At the r²SCAN+rVV10 level, a (110)-oriented CoCuAl$_{2}$ surface in Fm$\bar{3}$m (8.2 Å thick film) shows a N(E) within ~0.2 eV of E$_{F}$ of 0.527 states/eV per atom.

At the r2SCAN meta-GGA level, a film, in (0001) orientation, of Mg$_{4}$PdZn$_{2}$ (ca. 7 Å thick, in the ordered crystal's own setting, outermost Mg sites occupied by Cd) shows a N(E) within ~0.2 eV of E$_{F}$ of 0.382 states/eV per atom.